First-principles data

compound  symmetry  case  method  remark  result
F_Se in free-standing monolayer Janus 2H-MoSSe  -  -  dielectric-dependent range-separated hybrid r²SCAN  -  highest stable charge 1 e; lowest stable charge -1 e
hydroxylated α-cristobalite SiO2(101) (single silanols, 4.9 OH/nm²)  -  N atom (in Br2H2HfN; bonded to 2 H and Hf; accepting an H bond from O) of the adsorbed product of the step O-HfBr3* + NH3 → O-HfBr2(NH2)* + HBr (earlier: HfBr4 binds at O-H and loses Br as HBr), surface coverage 0.61 nm⁻²  r²SCAN+rVV10  the product may have lower forms  bond length N-H 1.01 Å; bond length N-Hf 2.05 Å; hydrogen-bond length from H to its acceptor (accepted from O) 1.83 Å; height above the adsorbate-free surface's top heavy atom 1.4 Å
cleavage of the Si–Si bond in the Si cluster model Si(OH)3-SiH2OH by HF in water  -  3 additional explicit water molecules, 1 M etchant, associative mechanism  ωB97M-V/SMD//B3LYP-D4  this method missed its lab check  Gibbs energy of the product complex relative to the separated reactants (25 °C) -131.2 kJ/mol
Co at the (11-23)[1-100] symmetric tilt grain boundary of hcp Ru  -  one solute per 0.83 nm² of boundary area  r2SCAN  this method missed its lab check  segregation energy from a substitutional site in bulk Ru (negative if bound) (most stable site) -0.38 eV
amorphous InGaZnO4  -  O atom (bonded to 2 In, 1 Ga and 1 Zn; 3.32 Å from the defect) at an O vacancy (charge 0; the missing O was bonded to 2 Ga and 1 Zn; nearest metals Ga at 1.3 Å, Zn at 1.9 Å, Ga at 2.5 Å, Ga at 3.1 Å and Zn at 3.4 Å)  LAK on r²SCAN geometries  such values missed their lab check; a learned potential made the glass  quadrupole coupling C_Q of ¹⁷O 2.27 MHz
SiBr3 adsorbed on Si-terminated ZrSi2(021) (axes c < a < b)  -  -  rev-vdW-DF2  this method missed its lab check  formation energy (against HBr(g), SiH4(g) and H2(g)) -3.58 eV
gaseous CH3C(CH3)NC(CH3)O  -  -  PBE0-D3(BJ)  -  dipole moment 3.74 D; HOMO energy -7.07 eV; theoretical HOMO-LUMO gap 6.38 eV; zero-point energy 350.9 kJ/mol; standard entropy at 298 K 384 J/(mol K)
gas-phase reaction SiF3I → SiF3 + I  -  -  ωB97M-V//PBE0-D3(BJ)  -  bond dissociation enthalpy at 298 K 325.2 kJ/mol; Gibbs energy of reaction at 298 K and 1 bar 285 kJ/mol; Gibbs energy of reaction at 500 K and 1 bar 258 kJ/mol; Gibbs energy of reaction at 700 K and 1 bar 231 kJ/mol
pristine RuAl(110)  -  C atom (bonded to 3 H and Al) of intact adsorbed AlMeCl2, surface coverage 1.00 nm⁻²  r²SCAN ΔSCF on r²SCAN+rVV10 geometries  not checked against measurements; at best metastable, as a reacted form is lower  core-level C 1s binding-energy shift (relative to C bonded to 3 H and Al in gaseous AlMeCl2, after adding the adsorbate-free surface's work function) -2.67 eV; initial-state part of the C 1s shift (relative to C bonded to 3 H and Al in gaseous AlMeCl2, after adding the adsorbate-free surface's work function) -0.58 eV; final-state (screening) part of the C 1s shift (relative to C bonded to 3 H and Al in gaseous AlMeCl2, after adding the adsorbate-free surface's work function) -2.09 eV
Ti  P63/mmc, no. 194  C–vacancy complex, equilibrated vacancies, P_CH4 = P_H2 = 1 bar, provided no compound phase forms  r²SCAN+rVV10 on rescaled r²SCAN geometries  not checked against measurements; a site further from the vacancy may bind it more; beyond the dilute limit, so only a formal value  log10 of the solubility in C atoms per host atom (800 °C) 0.0
Zr2InN  P63/mmc  r2SCAN structure  HSE06  -  ballistic conductance per area (across the (0001) plane) 0.410 ×10¹⁵ S/m²; ballistic conductance per area (across the (10-10) plane) 0.377 ×10¹⁵ S/m²; ballistic conductance per area (across the (11-20) plane) 0.374 ×10¹⁵ S/m²; ballistic conductance per area (across the (10-11) plane) 0.388 ×10¹⁵ S/m²
gas-phase dissociation ZnMe2(NCMe) → ZnMe(NCMe) + CH3  -  NCMe: acetonitrile  B2GP-PLYP-D3(BJ)//ωB97X-D3(BJ)  not checked against measurements  bond dissociation energy at 0 K 3.09 eV